Calculated properties

Task: estimate the r2SCAN+rVV10 result for ordered Zr<sub>2</sub>Sn<sub>0.75</sub>Ge<sub>0.25</sub> [P422, No. 89].
Answer: volume 22.0 Å³/atom

Q: What does PET-OMat-S (machine-learned potential) give for CaEuPdPtGe<sub>6</sub> [Amm2, No. 38]?
A: The volume is 20.5 Å³/atom.

Q: What does DFT (PBEsol) give for NbMnRuIr [F-43m, No. 216]?
A: The volume is 14.6 Å³/atom.

Q: What does PET-OMat-S+D3(BJ) (machine-learned potential) give for Na<sub>2</sub>AgBr<sub>3</sub> [I4/mmm, No. 139]?
A: The volume is 24.8 Å³/atom.